Calculated properties

| compound | symmetry | system | theory | remark | ω_max(Γ) [cm⁻¹] |
|---|---|---|---|---|---|
| NaLiNb₂O₆ | R3, #146 | at p = 8 GPa | DFT (PBEsol) | without LO-TO splitting | 923 |
| MnGaSe₂Br | P2/m, #10 | - | PET-OMat-S (machine-learned potential) | not the ground state; without LO-TO splitting | 230 |